Calculated properties

HfO2 in P42/nmc, Sc on Hf's site / hybrid DFT (HSE06) / displacement of the Sc atom from the lattice site (charge +1): 0.16 Å